## hydroxylated monoclinic HfO2(-111), with 2.3 terminal OH, 2.3 bridging OH and 2.3 H2O per nm², C atom (bonded to 3 F and C; one of 2 alike) of intact adsorbed hexafluoroacetylacetone (enol), coverage 0.76 per nm²
r2SCAN+rVV10 results
remark: at best metastable, as a reacted form is lower; a bond of the surface opens
minimum bond distance r_min(C–F): 1.33 angstrom
longest C-F bond distance: 1.36 angstrom
d_C-C: 1.55 angstrom
Δz above the uppermost heavy atom of the adsorbate-free surface: 1.0 angstrom

## fluorinated monoclinic HfO2(-111) surface at a F coverage of 18.3 nm⁻², reaction Hf(acac)3* + F* + Sn(acac)2(g) → Hf(acac)4* + SnF(acac)(g) at a top Hf atom (originally bonded to 6 F; already out on the surface, 6.3 Å from its lattice site), on a reconstructed surface, cell area 1.31 nm²
HSE06-D3(BJ)//r2SCAN+rVV10 results
remark: not checked against measurements; a state may be metastable; crowded by its periodic images; the surface has many rebuilt forms, and lower ones may exist; the surface is metastable, as it has a lower form
ΔE_rxn for the ligand-uptake step: 0.48 eV

## a-GaZnO (Ga:Zn = 1:1), O vacancy holding one H (charge 0; as H on metal; the missing O was bonded to 1 Ga and 3 Zn; nearest metals Zn at 1.8 Å, Zn at 1.9 Å, Ga at 1.9 Å, Ga at 2.9 Å and Zn at 3.0 Å)
HSE06 on r2SCAN geometries results
remark: not checked against measurements; a learned potential made the glass; it may ionize in a larger cell; this form is never the stable one in HSE06
rms width of the whole ESR spectrum from In, Ga and H hyperfine coupling: 156.1 mT
rms width of the whole ESR spectrum from In, Ga and H hyperfine coupling with the dominant nucleus omitted: 8.5 mT
spin PR (fraction of the ~160-atom supercell): 0.025

## (-111) face of bare monoclinic ZrO2, ordered monolayer of the alcohol C10H5F17O (R-OH → RO* + H*, R = 1H,1H,2H,2H-perfluorodecyl, H* on a surface anion), 3.38 molecules/nm², 3 per cell
rev-vdW-DF2 results
remark: this kind of calculation missed its lab check; protons moved, so the layer isn't quite the equation's product
height of the monolayer's topmost atom above that of the uncoated surface, excluding hydrogen atoms: 12.3 angstrom